Simulation summary

At the MVS level, a free-standing 2D crystal of VTeI in P2_1/m (2-layer-thick film) shows an E_vac − E_VBM of 5.32 eV.